DFT results

compound, space group, system, method, remark, result
Nb3Ru, "Fm-3m, no. 225", external pressure of 15 GPa, DFT-HSE06, -, density of states within about 0.2 eV of the Fermi level 0.424 states/eV per atom; mean Fermi velocity 6.902 10⁵ m/s
TaHfRu6, "P4/mmm, no. 123", -, DFT-PBEsol, -, density of states within about 0.2 eV of the Fermi level 1.192 states/eV per atom; shear modulus (Hill average) 114.1 GPa; Young's modulus (Hill average) 301.1 GPa; elastic constant C11 377.1 GPa; elastic constant C12 229.7 GPa; elastic constant C13 227.8 GPa
TiTaAl, "P63/mmc, no. 194", -, DFT-PBEsol, -, density of states within about 0.2 eV of the Fermi level 0.409 states/eV per atom; shear modulus (Hill average) 90.62 GPa; Young's modulus (Hill average) 227.9 GPa; elastic constant C11 289.6 GPa; elastic constant C12 106.6 GPa; elastic constant C13 69.07 GPa
LiCu3, "Pm-3m, no. 221", -, DFT (LDA), -, density of states within about 0.2 eV of the Fermi level 0.331 states/eV per atom
PdNi3Ge2, "P4mm, no. 99", -, DFT-PBEsol, -, density of states within about 0.2 eV of the Fermi level 0.210 states/eV per atom; shear modulus (Hill average) 42.23 GPa; Young's modulus (Hill average) 117.7 GPa; elastic constant C11 222.1 GPa; elastic constant C12 171.8 GPa; elastic constant C13 142.3 GPa
Nb2Cr3Mo, "R-3m, no. 166", -, DFT-PBEsol, -, density of states within about 0.2 eV of the Fermi level 1.218 states/eV per atom
Sn3CGe2, "I-4m2, no. 119", -, DFT-r2SCAN, -, density of states within about 0.2 eV of the Fermi level 0.101 states/eV per atom
Heusler AuAgZn2, -, in the ScAgZn2 lattice, HSEsol+SOC, -, density of states within about 0.2 eV of the Fermi level 0.215 states/eV per atom; mean Fermi velocity 15.88 10⁵ m/s
Ca3GaN, Pm-3m, -, DFT (LDA), -, density of states within about 0.2 eV of the Fermi level 0.769 states/eV per atom; shear modulus (Hill average) 39.53 GPa; Young's modulus (Hill average) 95.91 GPa; elastic constant C11 106.0 GPa; elastic constant C12 30.62 GPa; elastic constant C44 40.80 GPa
VWGe2Si2, "P4mm, no. 99", -, MS-PBEl, -, density of states within about 0.2 eV of the Fermi level 0.322 states/eV per atom
ZrNi6Al, "P4/mmm, no. 123", -3% (110) biaxial strain, DFT-PBEsol, -, "density of states within about 0.2 eV of the Fermi level 0.672 states/eV per atom; energy relative to the unstrained cell 23.56 meV/atom; mean in-plane stress, positive in tension -10.88 GPa"
NbTiFe, "Imma, no. 74", -, DFT-r2SCAN, doubtful, density of states within about 0.2 eV of the Fermi level 0.756 states/eV per atom; spin polarisation near the Fermi level 45.56 %; largest spin moment on one atom 2.071 μB
IrCu, "P4/nmm, no. 129", in the AgCu lattice, DFT-PBEsol, -, "density of states within about 0.2 eV of the Fermi level 0.781 states/eV per atom; mean Fermi velocity 3.087 10⁵ m/s; Drude plasma energy (mean over directions) 4.330 eV; Drude plasma energy (in the basal plane) 4.337 eV; Drude plasma energy (along c) 4.317 eV; resistivity times mean free path, ρλ (mean over directions) 10.93 10⁻¹⁶ Ω m²"
Ta2ZrWC2, P3m1, -, DFT-PBEsol, -, density of states within about 0.2 eV of the Fermi level 0.298 states/eV per atom; shear modulus (Hill average) 129.3 GPa; Young's modulus (Hill average) 330.4 GPa; elastic constant C11 477.6 GPa; elastic constant C12 116.4 GPa; elastic constant C13 140.8 GPa
TiV2Si2C5, "P3m1, no. 156", -, DFT-PBEsol, -, density of states within about 0.2 eV of the Fermi level 0.488 states/eV per atom; shear modulus (Hill average) 76.40 GPa; Young's modulus (Hill average) 204.1 GPa; elastic constant C11 354.4 GPa; elastic constant C12 128.5 GPa; elastic constant C13 130.4 GPa
WNi3, "Pm-3n, no. 223", -, WC, -, density of states within about 0.2 eV of the Fermi level 0.250 states/eV per atom
YPd, "Cmcm, no. 63", "uniaxial [010] strain of +2.4%, laterally clamped", HSE03, -, "density of states within about 0.2 eV of the Fermi level 0.609 states/eV per atom; mean Fermi velocity 5.109 10⁵ m/s; energy relative to the unstrained cell 5.110 meV/atom; uniaxial stress, positive in tension 2.862 GPa"
Co4Ga3Ge, P4/mmm, -0.5% uniaxial strain along [110], DFT-PBEsol, -, "density of states within about 0.2 eV of the Fermi level 0.544 states/eV per atom; spin polarisation near the Fermi level 30.18 %; largest spin moment on one atom 0.578 μB; energy relative to the unstrained cell 0.198 meV/atom; uniaxial stress, positive in tension -0.926 GPa"
LaCo2Ga2B, P4/mmm, -, optB88-vdW, -, density of states within about 0.2 eV of the Fermi level 0.612 states/eV per atom; spin polarisation near the Fermi level 16.90 %; largest spin moment on one atom 0.609 μB
HfTiGe4, "Amm2, no. 38", -1.2% (001) biaxial strain, DFT-r2SCAN, -, "density of states within about 0.2 eV of the Fermi level 0.305 states/eV per atom; energy relative to the unstrained cell 4.033 meV/atom; mean in-plane stress, positive in tension -3.306 GPa"
CoPd5GeSi2, Amm2, -, AM05, -, density of states within about 0.2 eV of the Fermi level 0.459 states/eV per atom
Cu2PdZn3, "P4/mmm, no. 123", -, optPBE-vdW, -, density of states within about 0.2 eV of the Fermi level 0.308 states/eV per atom
SrMgPdGe2, "I-4m2, no. 119", -, DFT-r2SCAN, -, density of states within about 0.2 eV of the Fermi level 0.311 states/eV per atom
Ta4Mo3, "I4/mmm, no. 139", -, WC, -, density of states within about 0.2 eV of the Fermi level 0.781 states/eV per atom
L12 PtPd3, -, -, MS0, -, density of states within about 0.2 eV of the Fermi level 1.651 states/eV per atom; mean Fermi velocity 3.043 10⁵ m/s
CrGe, "P213, no. 198", +0.5% (001) biaxial strain, HISS, -, density of states within about 0.2 eV of the Fermi level 0.385 states/eV per atom; spin polarisation near the Fermi level -5.73 %; largest spin moment on one atom 3.908 μB
HfZr2TiN2, Pm, -, DFT-PBEsol, -, "density of states within about 0.2 eV of the Fermi level 0.484 states/eV per atom; shear modulus (Hill average) 102.2 GPa; Young's modulus (Hill average) 261.3 GPa; Drude plasma energy (mean over directions) 3.708 eV; resistivity times mean free path, ρλ (mean over directions) 15.01 10⁻¹⁶ Ω m²; Poisson's ratio (Hill average) 0.279"
ZnTiPt6, "P4/mmm, no. 123", -, DFT-r2SCAN, -, density of states within about 0.2 eV of the Fermi level 0.617 states/eV per atom
Ir5Ni, P4/mmm, +2% biaxial strain in the (110) plane, PBEsol+SOC, -, density of states within about 0.2 eV of the Fermi level 1.143 states/eV per atom
ZrP2, "P6/mmm, no. 191", -, rMS-RPBEl, -, density of states within about 0.2 eV of the Fermi level 0.581 states/eV per atom; mean Fermi velocity 7.306 10⁵ m/s
AgPdCuSn, "I-4m2, no. 119", -, rev-vdW-DF2, -, density of states within about 0.2 eV of the Fermi level 0.400 states/eV per atom; mean Fermi velocity 8.119 10⁵ m/s
B2 RhAl, Pm-3m, -, SCAN, -, density of states within about 0.2 eV of the Fermi level 0.230 states/eV per atom; mean Fermi velocity 5.293 10⁵ m/s